Calculated properties

Compound & Symmetry & Case & Functional & Remark & Result \\
\hline
In(NMe2)3 adsorbed on fluorinated bixbyite In2O3(111), with 10.1 F per nm² & - & molecularly adsorbed at 0.56 per nm² & r2SCAN+rVV10 & the gap nearly closes, so it's sensitive to the cell and method; one of several forms of this termination; a bond of the surface opens & shortest N(adsorbate)-In(surface) bond length 2.23 Å; shortest In(adsorbate)-F(surface) bond length 2.10 Å; largest adsorption-induced change in In-N bond length 0.125 Å; largest adsorption-induced change in C-N bond length 0.043 Å; largest adsorption-induced change in C-H bond length -0.012 Å \\
MeSH adsorbed on fluorinated α-Al2O3(0001), with 15.3 bridging F per nm² & - & molecularly adsorbed at 0.73 per nm² & HSE06-D3//r2SCAN+rVV10 & not checked against measurements & adsorption energy (negative if bound) -0.29 eV \\
tetragonal GeO₂ & - & Na_Ge & DFT-HSE06 & a charge may not be stable & PL FWHM (300 K, electron capture, initial charge -2) 0.76 eV \\
amorphous SiO₂ bearing 4.1 fluorine atoms per square nanometer & - & reacted AlMe3 (split into C2H6Al (on F and O) and CH3 (on Si)), at a coverage of 0.69/nm² & r2SCAN on r2SCAN+rVV10 geometries & one small patch, and a learned potential made the glass; the surface is metastable, as it has a lower form; other products may be lower & ΔE_vac (adsorbate-covered minus adsorbate-free surface) -0.49 eV \\
GaN(101̄0) with all outermost Ga and N atoms singly capped by F and H respectively & - & etch step *NH + HCl(g) → Cl (on 1 Ga) + *NH-H (HCl splitting its H-Cl bond), periodic slab with a lateral area of 0.99 nm² & rev-vdW-DF2//r2SCAN+rVV10 & not checked against measurements & adsorption energy E_ads before reaction (negative = exothermic) -0.42 eV; E(product) − E(separated reactants) 1.01 eV \\
WOCl₄ & I4 & - & rev-vdW-DF2 & has imaginary modes & nearest-neighbor Cl-Cl distance 3.236 Å; minimum Cl-O distance 2.961 Å; minimum Cl-W distance 2.305 Å; minimum O-W distance 1.751 Å \\
Si(100)-(2×1), with one OH and one H on each dimer, and every OH on the same side of the row & - & reaction O-H* + O-MoO2Cl* → (O)2MoO2* + HCl (later ligand exchange; following O-H* + MoO2Cl2 → O-MoO2Cl* + HCl; the grafted Mo is bonded to one O of the surface), 1.18 nm² cell & ωB97M-V//r2SCAN+rVV10 & not checked against measurements & reaction energy to the separated products 0.71 eV; E_rxn, adsorbed final state, no desorption 0.48 eV; energy of desorption of the gaseous product 0.23 eV \\
the gas-phase dissociative electron attachment e⁻ + Ge2H6 → GeH3⁻ + GeH3 & - & - & CCSD(T)//ωB97X-D3(BJ) & not checked against measurements & thermochemical threshold Eth(0 K) 1.37 eV \\
GaP & - & Na_Ga & DD-RSH-CAM & - & PL FWHM (300 K, electron capture, initial charge -1) 0.26 eV \\
Al & Fm-3m & in shear on (001) along [100], other stresses relaxed & RPBE & the same calculation in r2SCAN missed its lab check; in r2SCAN an instability sets in before the peak & ideal shear strength (first maximum of the true stress) 4.11 GPa \\
CH₃C(CH₂)N* + O* -> CH₃C(CH)N* + OH* on Mo (111) & - & - & rev-vdW-DF2 & not checked against measurements & ΔE of reaction with adsorbates at infinite separation -0.01 eV \\
Ir_4 cluster on the clean α-MoO₃(010) surface & - & adsorbed without reacting with the surface & DFT-PBEsol & the same calculation in r2SCAN+rVV10 missed its lab check; an atom lies within the surface; rests on an intact structure that is metastable against reacting with the surface & energy of the heaped or upright form less the flat-lying form 0.27 eV \\